First-principles data

## Ti₆IrBi [Pm3̄], +1.5% biaxial strain in the (001) plane, other dimensions held
r2SCAN-L results
density of electronic states g(E) within roughly 0.2 eV on either side of the Fermi level: 1.104 states/eV per atom

## ZnAgAl₂ [P4/mmm]
r2SCAN results
density of electronic states g(E) within roughly 0.2 eV on either side of the Fermi level: 0.312 states/eV per atom
free-carrier plasma energy averaged over all directions: 9.854 eV
free-carrier plasma energy in the ab plane: 10.29 eV
free-carrier plasma energy in the c direction: 8.929 eV
direction-averaged ρλ: 6.944 10⁻¹⁶ Ω m²
product of resistivity and electron mean free path in the ab plane: 6.389 10⁻¹⁶ Ω m²

## Ta3WCo2 [Fmm2], -0.75% biaxial strain in the (001) plane
HSE06 results
density of electronic states g(E) within roughly 0.2 eV on either side of the Fermi level: 0.619 states/eV per atom
strain energy: 1.669 meV atom⁻¹
mean in-plane stress (negative in compression): -2.402 GPa

## Ta2Se [P4/nmm], +2% biaxial strain in the (001) plane
LDA results
density of electronic states g(E) within roughly 0.2 eV on either side of the Fermi level: 0.506 states/eV per atom
strain energy: 15.29 meV atom⁻¹
mean in-plane stress (negative in compression): 7.195 GPa

## ZrNbW₂Ge₂ [P4mm], on the lattice of ZrNbV2Ge2
r2SCAN results
density of electronic states g(E) within roughly 0.2 eV on either side of the Fermi level: 0.461 states/eV per atom
free-carrier plasma energy averaged over all directions: 4.671 eV
free-carrier plasma energy in the ab plane: 5.192 eV
free-carrier plasma energy in the c direction: 3.397 eV
direction-averaged ρλ: 13.00 10⁻¹⁶ Ω m²
product of resistivity and electron mean free path in the ab plane: 10.96 10⁻¹⁶ Ω m²

## Au₂InSi₃ [P4̄m2]
LDA results
density of electronic states g(E) within roughly 0.2 eV on either side of the Fermi level: 0.343 states/eV per atom

## SrPt₂Cd₃ [P6/mmm]
LDA results
density of electronic states g(E) within roughly 0.2 eV on either side of the Fermi level: 0.394 states/eV per atom

## SrAgBi [I41md], at 2 GPa
HSE06 results
density of electronic states g(E) within roughly 0.2 eV on either side of the Fermi level: 0.120 states/eV per atom

## In₅N₂PAs₂ [R3m]
r2SCAN+SOC results
density of electronic states g(E) within roughly 0.2 eV on either side of the Fermi level: 0.076 states/eV per atom

## SrIrAs [P6₃/mmc]
rSCAN results
density of electronic states g(E) within roughly 0.2 eV on either side of the Fermi level: 0.768 states/eV per atom

## Y₂HfNbSi₂ [P4̄m2], on the lattice of Y2TaNbSi2
OFR2 results
density of electronic states g(E) within roughly 0.2 eV on either side of the Fermi level: 0.923 states/eV per atom

## V3Ir5 [Amm2]
LDA results
density of electronic states g(E) within roughly 0.2 eV on either side of the Fermi level: 0.808 states/eV per atom

## Ge₃SSe₅ [P3m1]
r2SCAN+rVV10 results
density of electronic states g(E) within roughly 0.2 eV on either side of the Fermi level: 0.128 states/eV per atom
GH: 21.36 GPa
aggregate Young's modulus Y (VRH): 53.88 GPa
second-order elastic constant C11: 131.0 GPa
second-order elastic constant C12: 44.54 GPa
second-order elastic constant C13: 12.48 GPa

## BePbSb₂ [I4̄2d], +1% biaxial strain in the (100) plane
PBEsol results
density of electronic states g(E) within roughly 0.2 eV on either side of the Fermi level: 0.150 states/eV per atom
strain energy: 1.112 meV atom⁻¹
mean in-plane stress (negative in compression): 0.639 GPa

## Ti3HfC3N [Amm2]
AM05 results
density of electronic states g(E) within roughly 0.2 eV on either side of the Fermi level: 0.232 states/eV per atom

## Nb3HfCN3 [P4mm]
PBEsol results
density of electronic states g(E) within roughly 0.2 eV on either side of the Fermi level: 0.421 states/eV per atom
GH: 167.8 GPa
aggregate Young's modulus Y (VRH): 426.6 GPa
second-order elastic constant C11: 561.9 GPa
second-order elastic constant C12: 268.4 GPa
second-order elastic constant C13: 126.5 GPa

## La2GaSe [R-3m]
SOGGA results
density of electronic states g(E) within roughly 0.2 eV on either side of the Fermi level: 0.587 states/eV per atom

## SnSe [P3m1], -1.2% biaxial strain in the (0001) plane
rMS-RPBEl results
density of electronic states g(E) within roughly 0.2 eV on either side of the Fermi level: 0.053 states/eV per atom

## Pt₅Cd [P4/mmm]
LDA+SOC results
density of electronic states g(E) within roughly 0.2 eV on either side of the Fermi level: 1.183 states/eV per atom

## Ba₂Pd₃ [Immm]
PBEsol results
density of electronic states g(E) within roughly 0.2 eV on either side of the Fermi level: 0.336 states/eV per atom
GH: 20.88 GPa
aggregate Young's modulus Y (VRH): 56.40 GPa
Hill-averaged Poisson ratio: 0.350
longitudinal sound velocity vl (polycrystalline): 3.343 km/s
S-wave velocity of the polycrystalline material: 1.605 km/s

## CsNaMoCl₆ [P312]
PBEsol results
density of electronic states g(E) within roughly 0.2 eV on either side of the Fermi level: 0.815 states/eV per atom
electron spin polarization in an energy window around EF: 100 %
GH: 3.12 GPa
aggregate Young's modulus Y (VRH): 8.60 GPa
second-order elastic constant C11: 16.63 GPa
second-order elastic constant C12: 11.60 GPa

## K₃NaN₄I₂ [Cm]
r2SCAN results
density of electronic states g(E) within roughly 0.2 eV on either side of the Fermi level: 0.606 states/eV per atom

## Zr₂VSi₂Ge [Cmmm]
N12 results
density of electronic states g(E) within roughly 0.2 eV on either side of the Fermi level: 0.802 states/eV per atom
electron spin polarization in an energy window around EF: 13.95 %
highest spin moment of any atom: 0.445 μB

## NiSi [P6₃/mmc]
r2SCAN results
density of electronic states g(E) within roughly 0.2 eV on either side of the Fermi level: 0.421 states/eV per atom
mean carrier speed at the Fermi energy: 7.747 10⁵ m/s
E − E(Pnma): 509.2 meV atom⁻¹